First-principles data

Q: What does r²SCAN give for an O atom (bonded to 4 In; 3.01 Å from the defect) at interstitial H (charge -1; as a hydroxyl; nearest metals Ga at 2.4 Å, In at 2.5 Å, In at 2.7 Å, In at 2.7 Å and In at 2.8 Å) in amorphous indium gallium oxide with an atomic In:Ga ratio of 2:1 (remark: not checked against measurements; a learned potential made the glass; metals trap two of the electrons, and in HSE06 such forms are almost never as stable as charge +1; without the cell's charged background, about 0.2 eV higher per unit of positive charge; with the core hole its sign may differ)?
A: The ΔE_B(O 1s, initial state) with respect to the pristine-film O average is -0.20 eV and the O 1s binding energy shift in the initial-state approximation, relative to the same atom without the defect is -0.31 eV.

Q: What does r²SCAN give for an O atom (bonded to 2 In and 1 Ga; 2.81 Å from the defect) at an O vacancy holding one H (charge -1; as H on metal; the missing O was bonded to 1 In and 2 Ga; nearest metals Ga at 1.8 Å, In at 2.4 Å, Ga at 2.8 Å, In at 3.4 Å and Ga at 3.5 Å) in amorphous In-Ga-Zn oxide (In:Ga:Zn = 3:2:1) (remark: not checked against measurements; a learned potential made the glass; it may ionize in a larger cell; metals trap two of the electrons, and in HSE06 such forms are almost never as stable as charge +1; without the cell's charged background, about 0.2 eV higher per unit of positive charge; with the core hole its sign may differ)?
A: The ΔE_B(O 1s, initial state) with respect to the pristine-film O average is -0.19 eV and the O 1s binding energy shift in the initial-state approximation, relative to the same atom without the defect is -0.04 eV.